r2SCAN+D4 run on BaSrCa2O2Te2 (P3m1), +1.2% biaxial strain in the (0001) plane (remark: without LO-TO splitting) finished: highest Γ-point phonon frequency = 557 cm-1
evGW0@r2SCAN run on cubic boron arsenide, uniaxial [001] strain of +2% finished: computed bandgap = 1.85 eV [measured: unstrained BAs (F-43m): band gap 1.8 eV (approximate value)]
DFT-HSE06 run on KMg4Sb3 (R-3m), +3% biaxial strain in the (0001) plane, other dimensions held (remark: without LO-TO splitting) finished: highest Γ-point phonon frequency = 303 cm-1
DFT-PBEsol run on Ba3PtAu2Sb3 (No. 155) finished: cell volume per atom = 29.8 Å3/atom
r2SCAN+D4 run on C4O6 (No. 14), external pressure of 4 GPa finished: cell volume per atom = 9.5 Å3/atom
RPA@r2SCAN run on RhPt2Ge2 (No. 164) finished: enthalpy of formation = -0.25 eV atom⁻¹
DFT (LDA) run on ScZnGa5 (P4/mmm) finished: cell volume per atom = 16.8 Å3/atom
DFT-r2SCAN run on MgBe2ZnSeS3 (No. 8) finished: harmonic mean of the directional hole effective masses = 0.511 m_e, max. Γ phonon freq. (computed cell) = 544.7 cm-1, excess enthalpy over a mechanical mixture of P-42m MgBe2ZnSe4 and P-42m MgBe2ZnS4 = 8.428 meV per atom
PET-OMat-S (machine-learned potential) run on Lu5Co4Cu (P4/mmm) finished: elastic tensor component C44 = 44.90 GPa, ν_H = 0.284, longitudinal sound speed in the polycrystalline material = 3.739 km s⁻¹, polycrystalline transverse sound velocity = 2.053 km s⁻¹, Debye characteristic temperature from elastic data = 261.5 K
HISS+SOC run on Ti6Mn3Al2Tl (No. 65) finished: density of states N(E) averaged over approximately E_F ± 0.4 eV = 0.302 states/eV per atom
r2SCAN-L run on Ni2Ga2Sn (No. 164), -4.5% biaxial strain parallel to (0001), zero out-of-plane strain finished: computed bandgap = 0.00 eV
DFT-PBEsol run on Rb2ThAu2Te4 (No. 12) finished: bulk modulus B_0 = 18 GPa